DFT results

1. clean InP(001) with the (2×4) mixed-dimer reconstruction, reaction Si2H6(g) → SiH3* + SiH3* (dissociative adsorption; SiH3 goes to the P atom and SiH3 to the In atom) at the two atoms of one dimer (bare In and bare P), slab model with a 2.77 nm² lateral cell: r2SCAN+rVV10 Bader charge of the reacting In atom at the transition state 0.52 e, Bader charge of the reacting P atom at the transition state -1.07 e